[PBE+D3(BJ)] WVS3Se (space group P3m1): a-axis length = 3.176 angstrom, unit-cell edge length c = 12.10 angstrom
[DFT (LDA)] bcc strontium (001) surface, d_slab = 11.7 Å: calculated bandgap = 0.00 eV [experimental value: bulk Sr (phase not stated): band gap = 0 eV (metallic, no gap)]
[DFT-r2SCAN] beta-thorium chloride (110) surface, d_slab = 17.9 Å: calculated direct band gap = 4.087 eV
[PET-MAD-S 1.6 (machine-learned potential)] scheelite-type CaZnF4 (001) surface, d_slab = 8.2 Å: surface energy = 0.62 J/m^2